DFT results

| formula | case | method | highest occupied orbital energy (0.4 Å apart) [eV] | highest occupied orbital energy (0.45 Å apart) [eV] | highest occupied orbital energy (0.5 Å apart) [eV] | highest occupied orbital energy (0.6 Å apart) [eV] | highest occupied orbital energy (0.7 Å apart) [eV] | highest occupied orbital energy (0.8 Å apart) [eV] |
|---|---|---|---|---|---|---|---|---|
| two-atom system of uncharged Al and S in free space | lowest-lying electronic state obtained | scalar-relativistic r²SCAN | -6.59 | -3.90 | -4.91 | -4.61 | -4.15 | -3.76 |